Compound & Case & Method & Remark & ΔE$_{B}$(Zn 1s, initial state) with respect to the pristine-film Zn average [eV] & Initial-state contribution to the Zn 1s binding energy shift, referenced to the same atom with no defect present [eV] \\
\hline
amorphous oxide with a metal composition of In:Ga:Zn = 1:1:4 & Zn atom (bonded to 4 O; 3.76 Å from the defect) at an O vacancy holding two H (charge +2; as one H on metal and a hydroxyl; the missing O was bonded to 4 Zn; nearest metals Zn at 2.0 Å, Zn at 2.3 Å, Zn at 2.3 Å, Zn at 2.3 Å and Zn at 3.5 Å) & DFT-r2SCAN & not checked against measurements; a learned potential made the glass; without the cell's charged background, about 0.2 eV higher per unit of positive charge; with the core hole its sign may differ & 0.15 & -0.02 \\
low-density amorphous structure of InGaZnO$_{4}$ at 5.53 grams per cubic centimetre & Zn atom (bonded to 4 O; to 5 O without the defect; 3.42 Å from the defect) at an O vacancy holding one H (charge -1; as H on metal; the missing O was bonded to 2 In, 1 Ga and 1 Zn; nearest metals Zn at 1.6 Å, In at 2.0 Å, In at 2.7 Å, Ga at 3.3 Å and Zn at 3.4 Å) & DFT-r2SCAN & not checked against measurements; a learned potential made the glass; metals trap two of the electrons, and in HSE06 such forms are almost never as stable as charge +1; includes a lasting rearrangement of the glass; without the cell's charged background, about 0.2 eV higher per unit of positive charge; with the core hole its sign may differ & -0.09 & 0.37 \\
amorphous In-Zn mixed oxide with a molar In-to-Zn ratio of 1:3 & Zn atom (bonded to 4 O; 2.39 Å from the defect) at an O vacancy holding one H (charge +1; as H on metal; the missing O was bonded to 1 In and 3 Zn; nearest metals Zn at 1.9 Å, Zn at 2.0 Å, In at 2.3 Å, Zn at 2.4 Å and Zn at 3.1 Å) & DFT-r2SCAN & not checked against measurements; a learned potential made the glass; without the cell's charged background, about 0.2 eV higher per unit of positive charge; with the core hole its sign may differ & 0.48 & 0.62 \\